SevenNet-0 (machine-learned potential) gives orthorhombic Ga$_{2}$In$_{2}$LuN$_{5}$ in Immm (remark: without LO-TO splitting) a top optical phonon of 517 cm⁻¹.
HSE06 hybrid DFT gives cubic PbMgBa$_{6}$O$_{2}$ in Fm-3m (biaxially strained by -1% in the (001) plane) a density of states within about 0.2 eV of the Fermi level of 0.815 states/eV per atom, an energy relative to the unstrained cell of 0.691 meV/atom and a mean in-plane stress, positive in tension of -0.426 GPa.
B1WC predicts that monoclinic Cd$_{4}$AsSe$_{2}$I in C2 has a computed band gap of 1.29 eV.
GGA-PBEsol predicts that cubic La$_{2}$PbO$_{4}$ in Fd-3m has an energy of formation of -2.71 eV per atom.
HSE06 hybrid DFT predicts that rhombohedral In$_{2}$CO in R-3m (biaxially strained by +1.6% in the (0001) plane) has a computed band gap of 0.00 eV.
HSEsol gives SrCu2O2 in I41/amd (on the lattice of BaCu2O2) a computed band gap of 3.18 eV. In experiments on unstrained SrCu2O2 (tetragonal, I41/amd), the band gap is 3.3 eV (direct).
HSE06+D3 predicts that orthorhombic N in Immm (under an applied pressure of 1.5 GPa) (remark: doubtful: two programs disagree under rev-vdW-DF2) has a volume of 17.4 Å³ per atom.
MACE-MPA-0 (machine-learned potential) predicts that orthorhombic HfZrSiGe in Pmmm has an energy of formation of -0.52 eV per atom.
SevenNet-0 (machine-learned potential) gives orthorhombic Lu$_{3}$Si$_{5}$N$_{9}$O in Pbcm a volume of 11.7 Å³ per atom.
r2SCAN meta-GGA predicts that monoclinic SnLi$_{2}$GeS$_{4}$ in Cm ((100) biaxial strain, ε$_{∥}$ = -1.5%, ε$_{⊥}$ = 0) (remark: doubtful) has a mean electron mass of 0.52 electron masses.
SOGGA predicts that SrMoCO2 in P4/mmm (remark: doubtful) has a density of states within about 0.2 eV of the Fermi level of 0.463 states/eV per atom.
GGA-PBEsol gives L10 NiFe (under uniaxial strain of -1.2% in the [001] direction) a density of states within about 0.2 eV of the Fermi level of 0.633 states/eV per atom, a mean Fermi velocity of 4.457 10⁵ m/s, a spin polarisation near the Fermi level of -37.32 %, a largest spin moment on one atom of 2.569 μB, an energy relative to the unstrained cell of 0.816 meV/atom and a uniaxial stress, positive in tension of -2.448 GPa. In the lab, unstrained Fe0.5Ni0.5 (alloy, Fm-3m) shows an ordered moment of 2.6 μB (for Fe, neutron diffraction and magnetometry).